With r2SCAN + one-dimensional multiphonon theory with HSE06 coupling, we obtain for C on As's site next to a vacancy of As in zinc-blende GaAs (F-43m) (net spin 1 μB at charge +1 and 0 μB at charge 0) (remark: one charge is never the lowest (negative U); one vibration describes it poorly; one charge would lose its carrier to a band; other routes probably dominate; such values missed their lab check badly, and real capture can be far faster) an electron capture cross section by direct multiphonon emission at 300 K for the defect in charge state +1 of 1.4e-18 cm².